Calculations on Mo1 Nb3 O8 (space group Cmmm, no. 65) (-3% (100) biaxial strain) with SevenNet-0 (machine-learned potential) yield an atomic volume of 11.9 Å3/atom. With DFT-PBEsol, we obtain for Al1 O4 Sc1 Zn1 (space group R3m, no. 160) (+2% (0001) biaxial strain) (remark: without LO-TO splitting) a highest optical phonon frequency at Γ of 704 1/cm. Calculations on PdAg2Sn (space group Fm-3m) with PET-OMat-S (machine-learned potential) (remark: without LO-TO splitting) yield a highest optical phonon frequency at Γ of 141 1/cm. Calculations on Mg4 N4 Os1 (space group P-43m, no. 215) with DFT-PBEsol yield an atomic volume of 12.4 Å3/atom. Calculations on cubic perovskite SrNbO3 (space group Pm-3m, no. 221) (under uniaxial strain of -1% in the [001] direction) with PET-OMAD-S (machine-learned potential) yield an energy relative to the unstrained structure of 1.334 meV atom⁻¹ and an axial stress under uniaxial loading (tensile positive) of -3.352 GPa. Calculations on Ni1 Pd1 Si4 (space group R-3m, no. 166) with DFT-PBE yield an atomic volume of 15.1 Å3/atom. Calculations on MnP-type FeP (-1.5% (001) biaxial strain) with DFT-PBE (remark: doubtful) yield an electronic density of states near the Fermi level (within about 0.2 eV) of 0.215 states/eV per atom and an energy relative to the unstrained structure of 6.545 meV atom⁻¹. With SevenNet-0 (machine-learned potential), we obtain for Pt3 Sn2 Zn3 (space group Pm, no. 6) (ε = +1.6% along [010], all other strain components zero) an energy relative to the unstrained structure of 1.654 meV atom⁻¹ and an axial stress under uniaxial loading (tensile positive) of 1.713 GPa. With DFT-PBE, we obtain for Al1 Cu3 In2 O6 (space group C2/m, no. 12) (at 3 gigapascals) (remark: doubtful: the result may have an error that comes from the set-up or the analysis) a distance from O to its farthest first-shell neighbor of 2.187 Å. With DFT-PBEsol, we obtain for Nb1 O4 V1 (space group Cmmm, no. 65) (under uniaxial strain of -4.5% in the [100] direction) a magnetic moment of 0.32 μB per atom. Calculations on Al1 B1 N1 P1 (space group P3m1, no. 156) (-2% (0001) biaxial strain) with DFT (LDA) yield an energy relative to the unstrained structure of 13.11 meV atom⁻¹ and an average in-plane normal stress (+ tensile, − compressive) of -9.758 GPa. With DFT-r2SCAN, we obtain for Ge2 Hf1 O8 Zr1 (space group Amm2, no. 38) (remark: doubtful) a direction-averaged hole mass mh (harmonic mean) of 1.551 m_e.